DFT results

bare Rh(111), band of the skeletal bend at Mo bonded to five F and three Rh (mixed with the skeletal bend at Rh bonded to F and 9 Rh; skeletal bend at Rh bonded to F, Mo and 9 Rh; the lower in wavenumber of 2 such; one mode per cell) at the reacting site after the step MoF6 → MoF5* + F*, 1.0 nm² cell
functional: r2SCAN+rVV10
remark: such values missed their lab check in r2SCAN+rVV10; the product may have lower forms
harmonic normal-mode frequency: 310 cm⁻¹

nickel disilicide (Fm$\bar{3}$m), Ag diffusion via vacancies, starting from Ag on Ni's site and a vacancy of Ni, whose lowest pair has Ag moved to Si's site
functional: r2SCAN meta-GGA
remark: this method missed its lab check; an upper bound
Q at fixed vacancy concentration: 2.62 eV

single Co adatom on the Mo(110) surface whose outermost layer is one-quarter Mg
functional: RPBE
remark: the same calculation in r2SCAN+rVV10 missed its lab check on metal adatoms; functionals disagree on its spin; the added element's arrangement is assumed
E$_{ads}$ (vs. isolated atom, negative = bound): -4.037 eV

initially unpassivated, dimerized germanium (100) in the buckled p(2×2) structure, after adsorbing 9.4 chlorine atoms per nm², reaction Cl(g) → Cl(surface), 1.28 nm² cell
functional: HSE06//r2SCAN+rVV10
remark: r2SCAN+rVV10 missed its lab check on metals; a rebuilt layer, which a real surface needn't reach
mean reaction energy between zero coverage and this coverage: -2.98 eV

α-cristobalite SiO$_2$(101) surface with 4.9 single silanol groups/nm², reaction O-GaMe2* + iPrOH → O-GaMe(OiPr)* + CH4 (co-reactant's ligand exchange; following O-H* + GaMe3 → O-GaMe2* + CH4; the grafted Ga is bonded to one O and one OH of the surface), 1.63 nm² cell
functional: rev-vdW-DF2//r2SCAN+rVV10
remark: r2SCAN+rVV10 missed its lab check on barriers
activation energy from the adsorbed state: 1.12 eV
TS energy relative to isolated reactants: 0.17 eV
back-reaction barrier from the surface-bound products: 1.03 eV

wurtzite ZnS with Mg on 33.3% of the cation sites, stress-free, one quasi-random Zn32Mg16S48 cell
functional: HSE06 hybrid DFT
remark: not checked against measurements
static dielectric constant in the c-plane, strain-clamped: 7.51
ε$_{33}$^S (static): 8.01
ε$_∞$,⊥: 4.59
out-of-plane optical dielectric constant (parallel to c): 4.67

Sc(acac)3 adsorbed on Al/Sc-terminated Al3Sc(111) precovered with 10.3 Sc per nm², 2.03 nm² cell, acac: acetylacetonate
functional: rev-vdW-DF2
remark: this method missed its lab check on clean surfaces; the surface itself rearranges; it may split as it lands; it binds differently on the clean surface
coverage-induced change in adsorption energy from the clean surface (positive if weaker): -8.66 eV

MoI$_4$ on Mo$_3$Si(110) with Si termination and an Mo precoverage of 17.7 per nm², 1.35 nm² cell
functional: optB88-vdW//rev-vdW-DF2
remark: the same calculation in rev-vdW-DF2 missed its lab check on clean surfaces; an adsorbed state may be short-lived; it may split as it lands
ΔE$_{ads}$ (negative for stable adsorption): -7.21 eV

bulk Ge (Fd-3m) containing Se_Ge defects at a site fraction of 0.781% (3.4×10²⁰ cm⁻³), periodic array of neutral dopants, at the undoped r2SCAN lattice, no spin-orbit coupling, conduction band edge taken at L
functional: LAK on r2SCAN geometries
remark: not checked against measurements; its carriers are neither clearly free nor bound
ΔE on doping (lowest sublevel of the split CB edge, majority spin): -0.618 eV
lowest majority-spin CBM sublevel spectral weight: 9 %
dopant-induced energy shift of the second-lowest level arising from conduction-band-edge splitting in the majority-spin channel: -0.017 eV
majority-spin spectral weight of the second-lowest level of the split bottom of the conduction band: 81 %
third-lowest conduction band edge sublevel shift on doping (majority spin): 0.199 eV
SW of the third-lowest conduction-band-edge sublevel, majority spin: 9 %

the aqueous cleavage of the Si-Si bond of SiF-Si at a corner of a ten-atom cage cut from silicon and capped with H, as on a (111) face (a cluster model of silicon) by NH2O⁻, 3 further explicit waters, etchant at 1 mol/L, an alternative to the lowest path found, associative path
functional: PBE0-D3(BJ)/SMD//B3LYP-D4
remark: this method missed its lab check; rough, as a constrained structure stands in for a saddle
Gibbs free energy barrier at 25 °C (largest rise from the reactants or any preceding minimum): 54.6 kJ mol⁻¹

the reactant complex of the gas-phase abstraction Ir(acac)(cod) + CH3 → Ir(cyclo[CH2CH2CHCHCH2CHCHCH])(acac) + CH4, doublet; acac: acetylacetonate, cod: 1,5-cyclooctadiene
functional: r2SCAN-D4//ωB97X-D3(BJ)
remark: not checked against measurements
enthalpy minus the summed enthalpies of the isolated reactants, all at 298 K: -70.8 kJ mol⁻¹

amorphous In-Zn-O with In:Zn = 5:1, O atom (bonded to 1 In and 3 Zn at 1.97 to 2.09 Å), defect-free, quenched sample 3
functional: r2SCAN meta-GGA
remark: such values missed their lab check; a learned potential made the glass; the sign means little, as η is near 1
¹⁷O quadrupolar coupling constant C_Q: -2.73 MHz
η (EFG): 0.98

a free-standing (110) film of 2 cation layers cut from tetragonal (P42/nmc) HfO2, indexed on a 3.6 × 3.6 × 5.2 Å cell, in-plane lattice relaxed, with areas as cut, bare
functional: one-shot HSE06 on r2SCAN+rVV10 orbitals and geometries
remark: not checked against measurements; the film left that phase as it relaxed, and what it became depends on the search
surface excess energy per unit area relative to the parent crystal, averaged over both sides: 0.573 J m-2
energy difference E − E$_m$ (m: bulk monoclinic P21/c phase): 620.5 meV per cation

iridium monosilicide (Pnma), bound S–vacancy pair, with the vacancy on the Si site,, S next to 6 Ir and 2 Si, including the vacancy's formation, S taken from S2 gas, removed Si referred to the pure element
functional: r2SCAN meta-GGA
remark: not checked against measurements
E$_{sol}$ (no ZPE): 1.27 eV
E$_{sol}$ (with ZPE): 1.30 eV

cubic gallium monophosphide, point defect Ge$_{i}$, in the lowest form on its migration path
functional: HSE06 hybrid DFT
remark: a rival form or path lies close; not checked against measurements
minimum principal component of the elastic dipole tensor for q = 0 (positive = expansive): 6.4 eV
intermediate principal elastic dipole component, charge 0 (sign convention: positive = expansive): 12.8 eV
largest eigenvalue of the defect force-dipole tensor at charge 0 (positive when the defect expands the lattice): 23.9 eV

2×2 In adatom structure of clean InN(0001), reaction Zn(C2H5)2(g) → ZnC2H5* + C2H5* (dissociative adsorption; ZnC2H5 goes to the In rest atom and C2H5 to the In adatom) at an adatom and the nearest rest atom (bare In and bare In), 1.30 nm² cell
functional: r2SCAN+rVV10
remark: not checked against measurements
E(product) − E(separated reactants): -1.72 eV